Computed values

Calculations on [Zn(C6H4O2)(H2O)4] (solvent: water) (octahedral, singlet, ligand bound by 2 phenolic O; ligand, in any protonation state: catecholate) with ωB97M-V/SMD//B3LYP-D4 with no outer waters yield a Wiberg bond order from Zn to the ligand's phenolic O of 0.16, a lowest Zn–O(H2O) WBI of 0.08 and a Zn–H₂O Wiberg bond order (highest value) of 0.10. Calculations on the aqueous [Zn(C6H5O2)(H2O)4]⁺ ion (octahedral, singlet, ligand bound by 1 phenolic O and 1 phenolic OH, protonated at coordinated phenolic O; ligand, in any protonation state: catecholate) with ωB97M-V/SMD//B3LYP-D4 with no outer waters yield a Wiberg bond order from Zn to the ligand's phenolic O of 0.18, a Wiberg bond order from Zn to the ligand's phenolic OH of 0.08, a lowest Zn–O(H2O) WBI of 0.10 and a Zn–H₂O Wiberg bond order (highest value) of 0.12.